First-principles data

rutile magnesium fluoride, rhodium atom occupying a magnesium lattice site
functional: r²SCAN
distance from the Rh atom to its nearest neighbour, F (charge -1): 2.23 Å
displacement of the Rh atom from the lattice site (charge -1): 0.00 Å